Computed values

- SiH3(NMe2) adsorbed on graphite(0001), coverage 0.77 per nm², intact: r²SCAN+rVV10 minimum non-bonding separation of adsorbate Si from surface C 3.48 Å